DFT results

| Compound | Space group | Case | observed | Method | Result |
|---|---|---|---|---|---|
| calcium ruthenium trioxide | I4/mcm | - | - | SevenNet-l3i5 (machine-learned potential) | min. optical phonon freq. at Γ (imag. as negative) -152.3 cm-1 |
| Cd₂HgS₂Se | P3m1 | - | - | PBE | min. optical phonon freq. at Γ (imag. as negative) 25.99 cm-1 |
| Na₂PdAs₂ | Cmcm | - | - | PBE | min. optical phonon freq. at Γ (imag. as negative) 25.26 cm-1 |
| MgCdZnO3 | Imm2 | - | - | MACE-MPA-0 (machine-learned potential) | min. optical phonon freq. at Γ (imag. as negative) 78.59 cm-1 |
| SnSiO₄ | C222₁ | ε_[100] = +1.6%, uniaxial | - | PBE | min. optical phonon freq. at Γ (imag. as negative) 46.80 cm-1; ⟨ε∞⟩ 2.701; long-wavelength index of refraction (isotropic average) 1.643 |
| Hf3W3Al2C4 | P-3m1 | - | - | PET-OMat-S (machine-learned potential) | min. optical phonon freq. at Γ (imag. as negative) 45.25 cm-1 |
| TiAlO3 | R32 | - | - | SevenNet-0 (machine-learned potential) | min. optical phonon freq. at Γ (imag. as negative) 160.2 cm-1 |
| low quartz (silicon(IV) oxide) | - | (0001) in-plane biaxial strain of +1% | - | PBEsol | min. optical phonon freq. at Γ (imag. as negative) 115.5 cm-1 |
| tetragonal SrTiO3 | I4/mcm | +1% uniaxial strain along [001] | - | r2SCAN | min. optical phonon freq. at Γ (imag. as negative) -147.8 cm-1 |
| germanium(II) selenide | - | 2D form, biaxial strain ε∥ = +1.5% | - | PBEsol | min. optical phonon freq. at Γ (imag. as negative) 70.77 cm-1 |
| LiTaF₃ | P6₃/mmc | - | - | PBEsol | min. optical phonon freq. at Γ (imag. as negative) -123.9 cm-1 |
| Hg₂STe | P3m1 | (0001) in-plane biaxial strain of +1% | - | PET-OMat-S (machine-learned potential) | min. optical phonon freq. at Γ (imag. as negative) 18.33 cm-1 |
| SnPbSSe | P3m1 | - | - | rev-vdW-DF2 | min. optical phonon freq. at Γ (imag. as negative) 34.88 cm-1 |
| Na2H6SeSO10 | P1 | - | - | r2SCAN | min. optical phonon freq. at Γ (imag. as negative) 53.69 cm-1; ⟨ε∞⟩ 2.228; long-wavelength index of refraction (isotropic average) 1.493 |
| Cu₂In₂Bi | P3m1 | - | - | PET-OMat-S (machine-learned potential) | min. optical phonon freq. at Γ (imag. as negative) 30.81 cm-1 |
| vacancy-ordered double perovskite rubidium hexachlorostannate(IV) | - | ε_[110] = +1.5%, uniaxial | unstrained Rb2SnCl6 (Fm-3m): refractive index = 1.658 (at 589 nm) | r2SCAN | min. optical phonon freq. at Γ (imag. as negative) 19.98 cm-1; ⟨ε∞⟩ 2.723; long-wavelength index of refraction (isotropic average) 1.650 |